When the Na + Cs system (two neutral atoms in free space) (ΔE = E_pair − ΣE_atom, lowest electronic state identified) is calculated with scalar-relativistic ωB97M-V (remark: not checked against measurements; the basis may hold a barely bound electron too tightly), the interaction energy (0.35 Å apart) is 3022.1 eV.

We ran scalar-relativistic Hartree-Fock on the Cd + Hf system (two neutral atoms in free space) (ΔE = E_pair − ΣE_atom, lowest electronic state identified) (remark: not checked against measurements) and found that its interaction energy (0.4 Å apart) is 7754.4 eV, its interaction energy (0.45 Å apart) is 5350.4 eV, its interaction energy (0.5 Å apart) is 3772.2 eV, its interaction energy (0.6 Å apart) is 2028.0 eV, its interaction energy (0.7 Å apart) is 1160.6 eV and its interaction energy (0.8 Å apart) is 680.1 eV.

When the In + Cs system (two neutral atoms in free space) (ΔE = E_pair − ΣE_atom, lowest electronic state identified) is calculated with scalar-relativistic MP2 (remark: not checked against measurements), the interaction energy (0.45 Å apart) is 4919.7 eV, the interaction energy (0.5 Å apart) is 3637.5 eV, the interaction energy (0.6 Å apart) is 2046.9 eV, the interaction energy (0.7 Å apart) is 1208.8 eV, the interaction energy (0.8 Å apart) is 768.3 eV and the interaction energy (0.9 Å apart) is 489.1 eV.

When the Cu + Nb system (two neutral atoms in free space) (ΔE = E_pair − ΣE_atom, lowest electronic state identified) is calculated with scalar-relativistic Hartree-Fock (remark: not checked against measurements), the interaction energy (0.3 Å apart) is 7680.0 eV, the interaction energy (0.35 Å apart) is 5155.9 eV, the interaction energy (0.4 Å apart) is 3589.2 eV, the interaction energy (0.45 Å apart) is 2551.7 eV, the interaction energy (0.5 Å apart) is 1868.1 eV and the interaction energy (0.6 Å apart) is 1028.0 eV.

When the F + Ta system (two neutral atoms in free space) (ΔE = E_pair − ΣE_atom, lowest electronic state identified) is calculated with scalar-relativistic PBE0 (remark: not checked against measurements; lacks spin-orbit coupling, which matters here), the interaction energy (0.8 Å apart) is 161.9 eV, the interaction energy (0.9 Å apart) is 93.78 eV, the interaction energy (1 Å apart) is 54.06 eV, the interaction energy (1.1 Å apart) is 30.06 eV, the interaction energy (1.2 Å apart) is 15.09 eV and the interaction energy (1.3 Å apart) is 5.729 eV.

We ran scalar-relativistic ωB97M-V on an isolated pair of neutral Ca and Rh atoms (lowest electronic state found, relative to the separate atoms) (remark: not checked against measurements) and found that its interaction energy (0.6 Å apart) is 905.0 eV, its interaction energy (0.7 Å apart) is 529.4 eV, its interaction energy (0.8 Å apart) is 305.3 eV, its interaction energy (0.9 Å apart) is 180.2 eV, its interaction energy (1 Å apart) is 109.2 eV and its interaction energy (1.1 Å apart) is 67.03 eV.

When the V + Ga system (two neutral atoms in free space) (ΔE = E_pair − ΣE_atom, lowest electronic state identified) is calculated with scalar-relativistic Hartree-Fock (remark: not checked against measurements), the interaction energy (0.25 Å apart) is 7737.3 eV, the interaction energy (0.3 Å apart) is 5013.6 eV, the interaction energy (0.35 Å apart) is 3435.5 eV, the interaction energy (0.4 Å apart) is 2451.9 eV, the interaction energy (0.45 Å apart) is 1703.6 eV and the interaction energy (0.5 Å apart) is 1202.6 eV.

We ran scalar-relativistic MP2 on an isolated pair of neutral Al and Sb atoms (lowest electronic state found, relative to the separate atoms) (remark: not checked against measurements) and found that its interaction energy (0.6 Å apart) is 736.2 eV, its interaction energy (0.7 Å apart) is 456.2 eV, its interaction energy (0.8 Å apart) is 279.8 eV, its interaction energy (0.9 Å apart) is 172.3 eV, its interaction energy (1 Å apart) is 108.8 eV and its interaction energy (1.1 Å apart) is 70.75 eV.

When the Rh + Hf system (two neutral atoms in free space) (ΔE = E_pair − ΣE_atom, lowest electronic state identified) is calculated with scalar-relativistic Hartree-Fock (remark: not checked against measurements; lacks spin-orbit coupling, which matters here), the interaction energy (1.8 Å apart) is 2.751 eV and the interaction energy (2 Å apart) is 0.934 eV.

We ran scalar-relativistic ωB97M-V on the Rb + Ru system (two neutral atoms in free space) (ΔE = E_pair − ΣE_atom, lowest electronic state identified) (remark: not checked against measurements) and found that its interaction energy (0.3 Å apart) is 9926.3 eV, its interaction energy (0.35 Å apart) is 6679.0 eV, its interaction energy (0.4 Å apart) is 4737.2 eV, its interaction energy (0.45 Å apart) is 3365.9 eV, its interaction energy (0.5 Å apart) is 2402.9 eV and its interaction energy (0.6 Å apart) is 1328.0 eV.

We ran scalar-relativistic PBE0 on an isolated pair of neutral Rb and Au atoms (lowest electronic state found, relative to the separate atoms) (remark: not checked against measurements) and found that its interaction energy (2.4 Å apart) is -1.530 eV.

When the Ca + Kr system (two neutral atoms in free space) (ΔE = E_pair − ΣE_atom, lowest electronic state identified) is calculated with scalar-relativistic LDA (remark: not checked against measurements), the interaction energy (0.25 Å apart) is 7842.6 eV, the interaction energy (0.3 Å apart) is 5122.1 eV, the interaction energy (0.35 Å apart) is 3549.3 eV, the interaction energy (0.4 Å apart) is 2538.4 eV, the interaction energy (0.45 Å apart) is 1791.9 eV and the interaction energy (0.5 Å apart) is 1297.6 eV.

We ran scalar-relativistic MP2 on an isolated pair of neutral Be and Sc atoms (lowest electronic state found, relative to the separate atoms) (remark: not checked against measurements) and found that its interaction energy (0.3 Å apart) is 865.2 eV, its interaction energy (0.35 Å apart) is 598.0 eV, its interaction energy (0.4 Å apart) is 428.1 eV, its interaction energy (0.45 Å apart) is 317.2 eV, its interaction energy (0.5 Å apart) is 242.8 eV and its interaction energy (0.6 Å apart) is 151.5 eV.

We ran scalar-relativistic ωB97M-V on the He + Pb system (two neutral atoms in free space) (ΔE = E_pair − ΣE_atom, lowest electronic state identified) (remark: not checked against measurements) and found that its interaction energy (0.35 Å apart) is 764.3 eV, its interaction energy (0.4 Å apart) is 542.2 eV, its interaction energy (0.45 Å apart) is 393.1 eV and its interaction energy (0.5 Å apart) is 291.2 eV.

When an isolated pair of neutral Sn atoms (lowest electronic state found, relative to the separate atoms) is calculated with scalar-relativistic LDA (remark: not checked against measurements), the interaction energy (2.4 Å apart) is -2.798 eV.

When the As + La system (two neutral atoms in free space) (ΔE = E_pair − ΣE_atom, lowest electronic state identified) is calculated with scalar-relativistic PBE0 (remark: not checked against measurements), the interaction energy (0.3 Å apart) is 10808.8 eV, the interaction energy (0.35 Å apart) is 7337.1 eV, the interaction energy (0.4 Å apart) is 5045.2 eV, the interaction energy (0.45 Å apart) is 3550.4 eV, the interaction energy (0.5 Å apart) is 2587.8 eV and the interaction energy (0.6 Å apart) is 1472.7 eV.